Calculated properties

Crystal & Space group & System & Method & Result \\
\hline
tetragonal K$_{2}$HgSiSe$_{4}$ & I$\bar{4}$2m & - & DFT (PBEsol) & lowest optical phonon at the zone centre (negative if imaginary) 37.04 cm⁻¹ \\
orthorhombic Zr$_{2}$AuGa & Pmm2 & - & PET-OMat-S (machine-learned potential) & lowest optical phonon at the zone centre (negative if imaginary) 40.93 cm⁻¹ \\
tetragonal Y$_{4}$LaAl$_{5}$ & P4/mmm & - & DFT (PBEsol) & lowest optical phonon at the zone centre (negative if imaginary) 64.57 cm⁻¹; resistivity from phonons at 300 K (in the basal plane) 32.10 μΩ cm; resistivity from phonons at 300 K (along c) 57.43 μΩ cm; electron-phonon coupling constant λ 0.266; electrons' mean free path at 300 K 8.202 nm \\
tetragonal NbAu$_{2}$Zn$_{3}$ & P4/mmm & - & PET-OMat-S (machine-learned potential) & lowest optical phonon at the zone centre (negative if imaginary) 45.92 cm⁻¹ \\
cubic MgO$_{2}$ & - & (001)-plane biaxial strain: -1% & r2SCAN meta-GGA & lowest optical phonon at the zone centre (negative if imaginary) 225.0 cm⁻¹; mean lattice thermal conductivity at 300 K 41.06 W/(m K); mean lattice thermal conductivity at 300 K with a single isotope of each element 43.62 W/(m K) \\
Cs3TeO4F & P-43m & +1.5% biaxial strain in the (111) plane & DFT (PBEsol) & lowest optical phonon at the zone centre (negative if imaginary) 35.10 cm⁻¹; mean electronic relative permittivity 2.606; long-wavelength refractive index (mean over directions) 1.614; birefringence (extraordinary less ordinary index) 0.001 \\
trigonal Sc$_{2}$PtGa$_{3}$ & P3m1 & - & r2SCAN meta-GGA & lowest optical phonon at the zone centre (negative if imaginary) 98.69 cm⁻¹ \\
Sc2As & P4/nmm & - & PET-MAD-S 1.6 (machine-learned potential) & lowest optical phonon at the zone centre (negative if imaginary) 113.1 cm⁻¹ \\